First-principles data

crystal  space group  method  result
Cr2TiTe2S4  Cm, no. 8  rVV10  mean distance from Te to its 3 nearest neighbours 2.814 Å; mean distance from S to its 3 nearest neighbours 2.379 Å
CuNi2Te4S2  Cm, no. 8  r²SCAN+D3(BJ)  mean distance from Te to its 3 nearest neighbours 2.592 Å; mean distance from S to its 3 nearest neighbours 2.344 Å
Bi5SbTe9  Cm, no. 8  r²SCAN+D3(BJ)  mean distance from Te to its 3 nearest neighbours 3.108 Å
Pd2TeSeO6  Cm, no. 8  rVV10  mean distance from Te to its 3 nearest neighbours 1.940 Å